First-principles data

Q: What does DFT-HSE06 give for RbCuPuCl5 [C2/c]?
A: The computed band gap is 2.85 eV.

Q: What does DFT-HSE06 give for LiPbClF2 [Cmcm]?
A: The computed band gap is 5.42 eV.

Q: What does DFT-r2SCAN give for La2Sc2Ge2O [I4/mmm]?
A: The computed band gap is 0.00 eV.

Q: What does DFT-HSE06 give for orthorhombic PbCl2?
A: The computed band gap is 3.97 eV.
Experiment gives it a band gap of 4.86 eV (orthorhombic, 5 K, from n=1 and n=2 excitons, assumed hydrogenic, exciton series).

Q: What does DFT-HSE06 give for CaMnP2 [P4/nmm]?
A: The computed band gap is 0.00 eV.

Q: What does DFT-HSE06 give for KTlFeBr5 [C2/c]?
A: The computed band gap is 2.53 eV.

Task: estimate the DFT-HSE06 result for BaRuO5 [R-3c].
Answer: computed band gap 2.09 eV

Q: What does DFT-HSE06 give for Bi2NiGeO6 [R3]?
A: The computed band gap is 4.06 eV.

Q: What does DFT-HSE06 give for cubic perovskite CsCaF3 [Pm-3m]?
A: The computed band gap is 9.24 eV.

Task: estimate the DFT-HSE06 result for Cs2BaPu3O12 [P-1].
Answer: computed band gap 2.68 eV

Q: What does DFT-HSE06 give for RaGdAgS3 [C2/m]?
A: The computed band gap is 2.01 eV.

Task: estimate the DFT-HSE06 result for C15H19N [P-1].
Answer: computed band gap 4.71 eV